First-principles data

With r2SCAN+rVV10, we obtain for a loss peak (mostly the Ge-H stretch of GeH2 bonded to two Si) in the infrared difference spectrum (after less before, reacting groups only, field normal to the surface, 20 cm-1 line width) of the step Cl* + H* → HCl(g) (with one atom from each of two neighbouring top atoms that aren't dimerised (GeH-Cl and GeH-H); each site atom also has an outer H) on otherwise H-passivated Si(001)-(2×1) surface (2.4 nm² cell) (remark: not checked against measurements; this method's intensities are noisy on Si and Ge, and weak ones by twofold or more; the product may have lower forms) an IIR lost per cell (one line of equal height) of 2.6 km/mol.

Calculations on a loss peak (mostly the scissor of NH2 bonded to Si) in the infrared difference spectrum (after less before, reacting groups only, field normal to the surface, 20 cm-1 line width) of the step N-H* + Hf(MeCp)2Me(OMe) → N-Hf(MeCp)2(OMe)* + CH4 on (0001) surface of β-Si₃N₄ bearing 6.0 NH₂ and 6.0 NH per square nanometer (1.5 nm² cell) with r2SCAN+rVV10 (remark: not checked against measurements; the product may have lower forms) yield an IIR lost per cell (one line of equal height) of 84 km/mol.